At the r2SCAN with semicore states level, a Ga atom (bonded to 5 O at 1.87 to 2.17 Å) in low-density amorphous InGaZnO4 (5.24 g/cm³) (sample 6, generated by quenching, no defect introduced) (remark: such values missed their lab check; a learned potential made the glass) shows a ⁷¹Ga quadrupolar coupling constant C_Q of 6.2 MHz. According to scalar-relativistic ωB97M-V, a neutral Li atom interacting with a neutral Sc atom in vacuum (lowest state identified, atoms colliding head-on, vs. initial relative kinetic energy) (remark: not checked against measurements) has a distance of closest approach at 1 eV of 1.876 Å, a distance of closest approach at 3 eV of 1.521 Å, a distance of closest approach at 10 eV of 1.180 Å, a distance of closest approach at 30 eV of 0.921 Å, a distance of closest approach at 100 eV of 0.634 Å and a distance of closest approach at 300 eV of 0.4192 Å. At the optB88-vdW//rev-vdW-DF2 level, an adlayer of atomic Br on Mo(111) (1.2 nm² cell) shows an average formation energy per adsorbate at a coverage of 0.8 nm⁻², relative to gas-phase Br2 of -2.85 eV, an average formation energy per adsorbate at a coverage of 5.0 nm⁻², relative to gas-phase Br2 of -2.96 eV, an average formation energy per adsorbate at a coverage of 5.8 nm⁻², relative to gas-phase Br2 of -2.96 eV, an average formation energy per adsorbate at a coverage of 6.7 nm⁻², relative to gas-phase Br2 of -2.86 eV, an average formation energy per adsorbate at a coverage of 7.5 nm⁻², relative to gas-phase Br2 of -2.72 eV and an average formation energy per adsorbate at a coverage of 9.2 nm⁻², relative to gas-phase Br2 of -2.33 eV. At the transition-state theory on optB88-vdW//r2SCAN+rVV10 level, the reaction N-H* + SiH3Me → N-SiH2Me* + H2 (SiH3Me = methylsilane) on non-crystalline Si3N4 with 4.3 surface NH2 and 4.3 surface NH per square nanometer (in-plane cell area 1.16 nm², pressure of the gas 10 Pa) (remark: not checked against measurements; its edge-sharing tetrahedra may be unusually reactive; one patch of a glass that a learned potential made; the slab has a lower form) shows an Arrhenius activation energy of the gaseous product's desorption step, 250 °C of 0.02 eV and a log10(k_des/s⁻¹) of the gaseous product at 250 °C of 12.4.